Calculated properties

- initially bare Cu(110), after adsorbing 1.4 O per nm², removal of one surface atom as CuO(g), 0.72 nm² cell: rev-vdW-DF2//r²SCAN+rVV10 (remark: not checked against measurements; an upper bound) removal energy at the easiest site found, with any ligands taken from the surface 5.16 eV
- H-terminated Si(100)-(2×1), one H per dimer atom, after substituting Cl for 1.7 H per nm², removal of one surface atom as SiCl(g), periodic surface cell, 1.18 nm² in area: RPBE//r²SCAN+rVV10 (remark: not checked against measurements; an upper bound) removal energy at the easiest site found, with any ligands taken from the surface 5.24 eV
- initially bare Si0.5Ge0.5(100), with buckled dimers (p(2×2)), after adsorbing 6.5 HF per nm², removal of one surface atom as SiF3(g), 1.23 nm² cell: rev-vdW-DF2//r²SCAN+rVV10 (remark: not checked against measurements; a rebuilt layer, which a real surface needn't reach; an upper bound; one random arrangement of the alloy) removal energy at the easiest site found, with any ligands taken from the surface 2.59 eV
- initially bare monoclinic HfO2(-111), after adsorbing 3.1 HBr per nm², removal of one surface atom as H2O(g), 1.31 nm² cell: RPBE//r²SCAN+rVV10 (remark: not checked against measurements; a rebuilt layer, which a real surface needn't reach; an upper bound) removal energy at the easiest site found, with any ligands taken from the surface 0.78 eV
- initially clean bixbyite In2O3(111) after adsorption of 6.8 HBr/nm², removal of one surface atom as InBr3(g), periodic surface cell, 1.78 nm² in area: HSE06//r²SCAN+rVV10 (remark: not checked against measurements; a rebuilt layer, which a real surface needn't reach; an upper bound) removal energy at the easiest site found, with any ligands taken from the surface 1.14 eV
- bare buckled-dimer Ge(100), p(2×2) cell, following fluorine adsorption to 9.4 × 10¹⁴ cm⁻², removal of one surface atom as GeF(g), periodic surface cell, 1.28 nm² in area: HSE06//r²SCAN+rVV10 (remark: not checked against measurements; a rebuilt layer, which a real surface needn't reach; an upper bound) removal energy at the easiest site found, with any ligands taken from the surface 4.22 eV
- O-adsorbed Al(100) (θ = 12.6 O/nm², initially adsorbate-free surface), removal of one surface atom as Al(g), periodic surface cell, 1.27 nm² in area: r²SCAN+rVV10 (remark: not checked against measurements; a rebuilt layer, which a real surface needn't reach; an upper bound) removal energy at the easiest site found, with any ligands taken from the surface 6.07 eV
- HF-dosed SiO2 (0001) surface (α-quartz, initially 9.7 geminal Si-OH per nm²) after adsorption of 5.6 HF per nm², removal of one surface atom as H2O(g), periodic surface cell, 1.44 nm² in area: HSE06//r²SCAN+rVV10 (remark: not checked against measurements; an upper bound) removal energy at the easiest site found, with any ligands taken from the surface 0.49 eV
- H-adsorbed Ru(0001) (θ = 7.9 H/nm², initially adsorbate-free surface), removal of one surface atom as Ru(g), periodic surface cell, 0.76 nm² in area: RPBE//r²SCAN+rVV10 (remark: not checked against measurements; an upper bound) removal energy at the easiest site found, with any ligands taken from the surface 7.40 eV
- rearranged form of fluorinated β-Ga2O3(010), with terminal F and bridging F, after adsorbing 4.4 HF per nm², removal of one surface atom as H2O(g), 1.37 nm² cell: rev-vdW-DF2//r²SCAN+rVV10 (remark: not checked against measurements; a rebuilt layer, which a real surface needn't reach; an upper bound) removal energy at the easiest site found, with any ligands taken from the surface 1.59 eV
- initially unpassivated InP(110) with fluorine adsorbed to an areal density of 16.3 atoms/nm², removal of one surface atom as PF3(g), periodic surface cell, 1.47 nm² in area: HSE06//r²SCAN+rVV10 (remark: not checked against measurements; a rebuilt layer, which a real surface needn't reach; an upper bound) removal energy at the easiest site found, with any ligands taken from the surface 0.05 eV
- AlN(10-10), with one NH2 on each top Al and one H on each top N, after replacing 6.5 NH2 per nm² by F, removal of one surface atom as AlF3(g), periodic surface cell, 0.93 nm² in area: rev-vdW-DF2//r²SCAN+rVV10 (remark: not checked against measurements; an upper bound) removal energy at the easiest site found, with any ligands taken from the surface 7.23 eV